When Zr2TiNi2Pd2As4 [Pm] is calculated with r²SCAN, the principal component of the electric field gradient at the titanium site is -2.20 ×10²¹ V/m², the electric field gradient asymmetry η at the titanium nucleus is 0.55, the Ti quadrupolar coupling constant CQ (absolute value) is 13.1 MHz and the frequency of the uppermost Ti NQR line is 2.73 MHz.
We ran r²SCAN on ZnSe3O9 [Cc] and found that its principal component of the electric field gradient at the zinc site is -4.72 ×10²¹ V/m², its electric field gradient asymmetry η at the zinc nucleus is 0.65, its Zn quadrupolar coupling constant CQ (absolute value) is 13.9 MHz and its frequency of the uppermost Zn NQR line is 3.90 MHz.
We ran r²SCAN on K3WN3 [Cmcm] and found that its principal component of the electric field gradient at the tungsten site is 10.6 ×10²¹ V/m² and its electric field gradient asymmetry η at the tungsten nucleus is 0.72.
We ran r²SCAN+rVV10 on Au2InTe4 [I41/amd] and found that its principal component of the electric field gradient at the indium site is -7.33 ×10²¹ V/m², its electric field gradient asymmetry η at the indium nucleus is 0.00, its In quadrupolar coupling constant CQ (absolute value) is 137 MHz, its frequency of the uppermost In NQR line is 22.8 MHz, its principal component of the electric field gradient at the tellurium site is -25.2 ×10²¹ V/m² and its electric field gradient asymmetry η at the tellurium nucleus is 0.57.
When BaSrNbWO6 [F-43m] is calculated with r²SCAN+U, the principal component of the electric field gradient at the barium site is -0.028 ×10²¹ V/m², the electric field gradient asymmetry η at the barium nucleus is 0.00, the Ba quadrupolar coupling constant CQ (absolute value) is 0.162 MHz, the frequency of the uppermost Ba NQR line is 0.081 MHz, the principal component of the electric field gradient at the strontium site is -0.021 ×10²¹ V/m² and the electric field gradient asymmetry η at the strontium nucleus is 0.00.
We ran r²SCAN on ScMgZnAl [Pmmm] and found that its principal component of the electric field gradient at the scandium site is -1.96 ×10²¹ V/m², its electric field gradient asymmetry η at the scandium nucleus is 0.13, its Sc quadrupolar coupling constant CQ (absolute value) is 10.4 MHz, its frequency of the uppermost Sc NQR line is 2.23 MHz, its principal component of the electric field gradient at the magnesium site is 1.32 ×10²¹ V/m² and its electric field gradient asymmetry η at the magnesium nucleus is 0.13.
We ran r²SCAN on RbPtPb [C2/m] and found that its principal component of the electric field gradient at the rubidium site is -5.82 ×10²¹ V/m², its electric field gradient asymmetry η at the rubidium nucleus is 0.00, its Rb quadrupolar coupling constant CQ (absolute value) is 18.8 MHz, its frequency of the uppermost Rb NQR line is 9.40 MHz, its principal component of the electric field gradient at the lead site is 37.6 ×10²¹ V/m² and its electric field gradient asymmetry η at the lead nucleus is 0.62.
We ran r²SCAN on TiAu6Al [C2/m] and found that its principal component of the electric field gradient at the titanium site is 2.00 ×10²¹ V/m², its electric field gradient asymmetry η at the titanium nucleus is 0.54, its Ti quadrupolar coupling constant CQ (absolute value) is 12.0 MHz, its frequency of the uppermost Ti NQR line is 2.49 MHz, its principal component of the electric field gradient at the aluminum site is 1.22 ×10²¹ V/m² and its electric field gradient asymmetry η at the aluminum nucleus is 0.98.
We ran r²SCAN on Ti6NbIr5 [Immm] and found that its principal component of the electric field gradient at the niobium site is 2.48 ×10²¹ V/m², its electric field gradient asymmetry η at the niobium nucleus is 0.72, its Nb quadrupolar coupling constant CQ (absolute value) is 19.2 MHz and its frequency of the uppermost Nb NQR line is 3.06 MHz.
We ran r²SCAN+U on Rb2LiVCl6 [C2/m] and found that its principal component of the electric field gradient at the lithium site is 0.014 ×10²¹ V/m², its electric field gradient asymmetry η at the lithium nucleus is 0.03, its Li quadrupolar coupling constant CQ (absolute value) is 0.014 MHz and its frequency of the uppermost Li NQR line is 0.007 MHz.
We ran r²SCAN on SrIn5 [P6/mmm] and found that its principal component of the electric field gradient at the strontium site is -0.80 ×10²¹ V/m², its electric field gradient asymmetry η at the strontium nucleus is 0.00, its Sr quadrupolar coupling constant CQ (absolute value) is 5.91 MHz and its frequency of the uppermost Sr NQR line is 0.985 MHz.
We ran r²SCAN+rVV10 on Rb3BP2 [C2/c] and found that its principal component of the electric field gradient at the boron site is -2.92 ×10²¹ V/m², its electric field gradient asymmetry η at the boron nucleus is 0.01, its B quadrupolar coupling constant CQ (absolute value) is 2.86 MHz, its frequency of the uppermost B NQR line is 1.43 MHz, its principal component of the electric field gradient at the phosphorus site is -2.09 ×10²¹ V/m² and its electric field gradient asymmetry η at the phosphorus nucleus is 0.18.